Simulation summary

Crystal	Space group	System	Method	E_vac − E_CBM [eV]
ZrSnS4	P2/m	two-dimensional structure, 2 layers thick	optB88-vdW	6.56